Hf3NbC2Si2 (space group P3m1), (11-20) surface, 6.4 Å film by r2SCAN meta-GGA -> surface energy σ 2.28 J/m2
Cd2Zn3STe4 (space group R3m), (11-20) surface, 8.6 Å film by DFT-LDA (remark: doubtful: it includes the strain energy of another functional's geometry) -> surface energy σ 0.26 J/m2